Simulation summary

ωB97X-D3(BJ) predicts that gaseous GeHBr2⁺ (singlet, cation of: dibromogermyl radical) has a net Hirshfeld charge on the Ge atom of 0.63 e, a net Hirshfeld charge on the H atom of 0.06 e and a Hirshfeld charge on each Br atom of 0.15 e.